DFT results

InAlP2 (P-4m2), F on P's site
functional: r2SCAN
distance from the F atom to its nearest neighbour, Al (charge +2): 1.78 Å
displacement of the F atom from the lattice site (charge +2): 0.76 Å
distance from the F atom to its nearest neighbour, Al (charge 0): 1.90 Å
displacement of the F atom from the lattice site (charge 0): 1.16 Å
distance from the F atom to its nearest neighbour, Al (charge -1): 1.79 Å
displacement of the F atom from the lattice site (charge -1): 1.24 Å